Computed values

intermetallic Ir$_5$Al$_6$ (#71), (001)-oriented surface, 19.0 Å thick layer | hybrid DFT (HSE06) | calculated band gap 0.00 eV
intermetallic Y$_2$Pt$_2$In (#127), (100)-oriented surface, 11.5 Å thick layer | WC | calculated band gap 0.00 eV